{"formula": "Cu₂Mg₂Ca₃As₄(101̄1) surface", "sg": "P3̄m1, #164", "case": "terminated by As over Ca, from the bulk band edges", "xc": "DFT-r2SCAN", "valence band maximum below the vacuum level [eV]": 3.61}
{"formula": "RhNiF₆(0001) surface", "sg": "R3̄, #148", "case": "terminated by 3 F over Rh, from the bulk band edges", "xc": "DFT-HSE06", "valence band maximum below the vacuum level [eV]": 10.29}
{"formula": "SbSiTe₃(101̄7) surface", "sg": "R3̄, #148", "case": "terminated by Te over Te (out of SiTe), Si (out of SiTe), Sb, Te and Te, from the bulk band edges", "xc": "r2SCAN+rVV10", "valence band maximum below the vacuum level [eV]": 4.79}
{"formula": "ordered Hf₀.₅Zr₀.₅O₂(211) surface", "sg": "I4₁md, #109", "case": "terminated by O over Hf, O, O and Zr, from the bulk band edges", "xc": "DFT-HSE06", "valence band maximum below the vacuum level [eV]": 7.61}
{"formula": "ordered W₀.₅Mo₀.₅F₃(011̄2) surface", "sg": "R3̄, #148", "case": "terminated by 2 F over WMo, from the bulk band edges", "xc": "r2SCAN+U", "valence band maximum below the vacuum level [eV]": 6.20}
{"formula": "Sr2MnTe2F2", "sg": "P-4m2", "case": "(110) surface, ending in MnF2 over Sr2Te2, from the bulk band edges", "xc": "DFT-r2SCAN", "valence band maximum below the vacuum level [eV]": 6.33}
{"formula": "NiCsF₃(101̄1) surface", "sg": "R3̄m, #166", "case": "terminated by Cs over F, from the bulk band edges", "xc": "DFT-HSE06", "valence band maximum below the vacuum level [eV]": 7.03}
{"formula": "perovskite SrHfS3", "sg": "Pnma", "case": "(001) surface, ending in 2 S over S, from the bulk band edges", "xc": "DFT-HSE06", "valence band maximum below the vacuum level [eV]": 6.50}